Computed values

orthorhombic YbNiSi2 in Cmcm by DFT-r2SCAN -> modulus of rigidity 34.7 GPa, elastic modulus (E) 93 GPa
trigonal TlSbO3 in P-31c by r²SCAN+rVV10 -> modulus of rigidity 26 GPa, elastic modulus (E) 65 GPa
PbSnO3 in R-3 by r²SCAN+rVV10 -> modulus of rigidity 28 GPa, elastic modulus (E) 71 GPa
YOsIrB2 in Fdd2 by DFT-PBE -> modulus of rigidity 51.2 GPa, elastic modulus (E) 141 GPa